DFT results

Task: estimate the r2SCAN+rVV10 result for ZrSn2Se4 (Pbam).
Answer: E<sub>form</sub> -0.91 eV atom⁻¹

Q: What does r2SCAN give for mercury tantalum oxide (HgTa<sub>2</sub>O<sub>6</sub>) (Pnma)?
A: The E<sub>form</sub> is -2.50 eV atom⁻¹.

Task: estimate the r2SCAN+rVV10 result for Li<sub>2</sub>PbSnBi<sub>6</sub> intermetallic (R3m).
Answer: E<sub>form</sub> -0.12 eV atom⁻¹

Task: estimate the r2SCAN+rVV10 result for Cs2SnP2 (Ibam).
Answer: E<sub>form</sub> -0.53 eV atom⁻¹

Q: What does r2SCAN+rVV10 give for AgCuZnGaSe4 (I-4)?
A: The E<sub>form</sub> is -0.47 eV atom⁻¹.

Task: estimate the r2SCAN result for PtAuInBi intermetallic (P2<sub>1</sub>/m).
Answer: E<sub>form</sub> -0.32 eV atom⁻¹

Q: What does r2SCAN give for Ca3YPd4 (Im-3m)?
A: The E<sub>form</sub> is -0.72 eV atom⁻¹.

Task: estimate the r2SCAN+U result for tungsten oxide (W<sub>2</sub>O<sub>3</sub>) (R-3c).
Answer: E<sub>form</sub> -1.40 eV atom⁻¹

Task: estimate the r2SCAN result for rutile SnO2 (P42/mnm).
Answer: E<sub>form</sub> -1.87 eV atom⁻¹
Measurements on SnO2 (P42/mnm) find a formation enthalpy of -580.7 kJ/mol (tetragonal, 298 K).

Task: estimate the r2SCAN result for Cs3VO4 (P21/m).
Answer: E<sub>form</sub> -2.35 eV atom⁻¹

Task: estimate the HSE06 result for Be4Se3S (P-43m).
Answer: E<sub>form</sub> -0.99 eV atom⁻¹

Task: estimate the HSE06 result for Cs2I4O11 (P1).
Answer: E<sub>form</sub> -0.56 eV atom⁻¹